| crystal | space group | case | method | remark | result |
|---|---|---|---|---|---|
| orthorhombic Ba₃SiI₂ | Fddd | (010) face, 10.4 Å slab | HISS | - | IP 2.82 eV |
| CuAlSSe | I212121 | Sn substituting for Al, 1 in 8 | PBEsol | - | energy of substitution 2.27 eV |
| tetragonal Ta₃MnRu₂ | P4/mmm | - | HISS | - | mean density of states in a window of roughly ±0.4 eV centred on E_F 0.516 states/eV per atom |
| tetragonal MgPd₂Ag | P4/mmm | Au substitutional on Pd, sublattice concentration 1/16 | HSEsol | doubtful: the average over energy may be far from the value at the Fermi level itself, and can even change the other way | mean density of states in a window of roughly ±0.4 eV centred on E_F 0.217 states/eV per atom |
| tetragonal TiW₂Re₄ | I4mm | - | OFR2 | - | mean density of states in a window of roughly ±0.4 eV centred on E_F 0.752 states/eV per atom |
| orthorhombic Sc₅BiTe₄ | Immm | (010) face, 8.8 Å slab | HSE06 | - | work function φ 3.18 eV |
| CaTiS3 | I4/mcm | - | PBEsol | - | average volume per atom 19.4 Å³/atom |
| cubic LaYInGa | F-43m | - | PBEsol | - | lowest zone-centre optic mode frequency (negative when imaginary) 121.8 1/cm |
| trigonal TaSi₂ | P3₂12 | Ir substitutional on Si, sublattice concentration 1/18 | PBEsol | - | mean density of states in a window of roughly ±0.4 eV centred on E_F 0.353 states/eV per atom |
| orthorhombic Cs₂AgCl | Cmcm | neutral Cl monovacancy, pure-element reservoirs, 40-atom supercell | r2SCAN | - | E_f 4.63 eV |
| PdNi | - | (11-20)-oriented film, film thickness ~8 Å | HSE06 | - | mean density of states in a window of roughly ±0.2 eV centred on E_F 0.288 states/eV per atom; DOS spin polarization near E_F -0.58 %; largest single-site spin moment (m_max) 1.290 μ_B |
| cubic Nb₄SbSe₈ | F-43m | (001) face, 5.3 Å slab | r2SCAN | - | mean density of states in a window of roughly ±0.2 eV centred on E_F 0.779 states/eV per atom |